Calculated properties

When B2 ScCd (space group Pm-3m) is calculated with r2SCAN+rVV10, the average volume per atom is 21.6 Å³ per atom.
When delafossite cuprous chromite is calculated with r2SCAN+U, the minimum splitting between the top two valence bands near the VBM is 0.00 eV, the smallest principal effective mass of holes is 2.51 mₑ, the hole effective mass in the heaviest direction is 9.59 mₑ, the splitting between the top two valence bands at the VBM is 0.16 eV, the magnitude of the exchange splitting of the conduction band edge is 0.00 eV and the absolute VBM offset between spin channels is 0.00 eV.